First-principles data

Crystal, Space group, System, Theory, Result
orthorhombic La₁₁Mg₉Ag₄, Cmmm, -, r2SCAN, density 5.08 g/cm³; energy above competing phases 13 meV/atom; cohesive energy 3.10 eV/atom; states at Fermi level 0.92 per eV per atom
monoclinic BaTe₄O₉, C2/c, -, r2SCAN, bulk modulus 34 GPa
orthorhombic Mn₂FeAl, Imm2, (0 0 1) face, r2SCAN, surface energy 1.96 J/m²
cubic Nd₃Au₃Bi₄, I4̄3d, -, r2SCAN, density 11.41 g/cm³; energy above competing phases -60 meV/atom